DFT results

## free-standing (010) slab of polar orthorhombic (Pca21) ZrO$_2$ with 6 cation layers, polarization along c, NH substituted for O on both surfaces, 1 per surface per 27 Å² cell
r2SCAN+rVV10 results
remark: not checked against measurements
mean d(M–O_4c) at the surface: 2.20 angstrom
Bader partial charge averaged over surface oxygen atoms bridging 4 cations: -1.36 e

## free-standing (111) slab of polar orthorhombic (Pca21) HfO$_2$ with 5 cation layers, polar along c, 1 × (2 N in place of 3 O) on each face of the 45 Å² cell
r2SCAN+rVV10 results
remark: not checked against measurements
average metal–oxygen bond distance for O bonded to 4 cations at the positively poled surface: 2.29 angstrom
average Bader charge of O_4c on the P+ surface: -1.37 e

## free-standing (001) slab of polar orthorhombic (Pca21) Hf$_{0.5}$Zr$_{0.5}$O$_2$ with 6 cation layers, polar axis c, Hf and Zr in alternate planes, with 1 × (O replaced by NH) on each face per 26 Å² cell, faces named by its polarization as cut
r2SCAN+rVV10 results
remark: not checked against measurements; the film left that phase as it relaxed, and what it became depends on the search
average metal–oxygen bond distance for O bonded to 4 cations at the positively poled surface: 2.24 angstrom
average Bader charge of O_4c on the P+ surface: -1.38 e